Simulation summary

alpha-Al2O3 (R-3c), Mg on Al's site next to N on O's site, charge +2, C1 symmetry; PBEsol at r²SCAN's lattice; ⟨d(N–O)⟩ over 2 O neighbors of the defect N 1.483 angstrom; shortest Mg–O bond length at the defect 1.866 angstrom